oxygen vacancy in low-density amorphous InGaZnO4 (5.24 g/cm³), S7 (168-atom structural model) by r²SCAN + transition-state theory (remark: a learned potential made the glass; not checked against measurements; corrected for the glass's own relaxation; a lower path may be missing) → log10 D (cm²/s) at 100 °C, E_F at the CBM, with trapping in charge state 0 -20.3, log10 D (cm²/s) at 200 °C, E_F at the CBM, with trapping in charge state 0 -16.1, log10 D (cm²/s) at 300 °C, E_F at the CBM, with trapping in charge state 0 -13.3, log10 D (cm²/s) at 400 °C, E_F at the CBM, with trapping in charge state 0 -11.4